Q: What does DFT (r2SCAN) give for zinc-blende mercury selenide?
A: The energy difference ΔE with respect to the P63/mmc phase is -106.2 meV/atom.

Q: What does DFT (PBEsol) give for Zr₂N₂Te (Immm, no. 71)?
A: The energy difference ΔE with respect to the P63/mmc phase is 70.35 meV/atom.

Task: estimate the WC result for InNi₂ (P3̄m1, no. 164) (remark: doubtful: it includes the strain energy of another functional's geometry).
Answer: energy difference ΔE with respect to the P63/mmc phase -25.87 meV/atom